{"formula": "wurtzite GaN", "sg": "P63mc", "case": "Zn on Ga's site next to Zn on Ga's site, charge -1, spin 1/2, about Cs symmetry, nucleus: Ga with 4 N at 1.93 to 1.95 Å, 1.93 Å from the atom with the most spin", "xc": "hybrid DFT (HSE06)", "remark": "the isotropic part lacks core polarization", "Fermi contact term for ⁶⁹Ga [MHz]": -84.5, "dipolar hyperfine coupling T(⁶⁹Ga) (A∥ = A_iso + 2T) [MHz]": -1.70}
{"formula": "β-Ga2O3", "sg": "No. 12", "case": "zinc–zinc complex (Zn_Ga–Zn_Ga), charge -1, spin 1/2, on the Ga site with 4 O at a mean 1.84 Å and the Ga site with 4 O at a mean 1.84 Å, about Cs symmetry, nucleus: Ga with 6 O at 1.93 to 2.08 Å, 1.97 Å from the atom with the most spin", "xc": "PBEsol on HSE06 geometries", "remark": "the isotropic part lacks core polarization", "Fermi contact term for ⁶⁹Ga [MHz]": -60.1, "dipolar hyperfine coupling T(⁶⁹Ga) (A∥ = A_iso + 2T) [MHz]": 0.47}
{"formula": "zinc-blende GaAs", "sg": "F-43m", "case": "interstitial Ta, charge +1, spin 1, about C3v symmetry, nucleus: Ga with 4 As at 2.44 to 2.45 Å, 4.7 Å from the atom with the most spin, mean of 6 alike", "xc": "PBEsol on HSE06 geometries", "remark": "the isotropic part lacks core polarization", "Fermi contact term for ⁶⁹Ga [MHz]": 24.8, "dipolar hyperfine coupling T(⁶⁹Ga) (A∥ = A_iso + 2T) [MHz]": 0.99}